Simulation summary

intact Al-O bond near the interface of amorphous Al2O3 on single-layer WSe2, 1.8 Å into the amorphous Al2O3 from interface 1, total charge 0, reaction: among the atoms of Al-O + H2, a step that breaks Al-O and H-H and forms Al-H, Al-O and O-H by HSE06+D3(BJ) (remark: one path at one site in one model; an end point may not be fully relaxed; the path dips below its end; not checked against measurements) -> reaction energy (final less initial state) 0.42 eV
WO3 (amorphous), reaction W-O + HBr → W-Br + H-O of one molecule with one W-O bond, at one 1.7 Å bond picked for a low transition state, with the attacked W bonded to 4 O, and the leaving O to 1 W, before the molecule comes by r2SCAN+rVV10 (remark: a learned potential made the glass; its cells are open ones, with large voids) -> Bader charge of the attacked W 2.91 e, Bader charge of the leaving O -0.82 e